| compound | space group | system | theory | calculated bandgap energy [eV] |
|---|---|---|---|---|
| Al2Ag2Y(110) slab | P4/nmm, no. 129 | 4.2-Å-thick slab | N12 | 0.00 |